Simulation summary

Q: What does r2SCAN on r2SCAN+rVV10 geometries give for a surface Ru atom (bonded to H and 9 Ru, and to Se of the adsorbate; 1.1 Å below the adsorbate-free surface's top heavy atom) beside reacted H2Se (split into HSe (on Ru) and H (on Ru)) on Ru(0001) slab with an ordered (2×2) overlayer of O adatoms in threefold hcp positions (¼ monolayer) (θ = 0.99 nm⁻²) (remark: other products may be lower)?
A: The ground-state Bader charge of Ru is 0.08 e and the Bader charge on Ru in the core-hole state, including the charge of the hole is -0.23 e.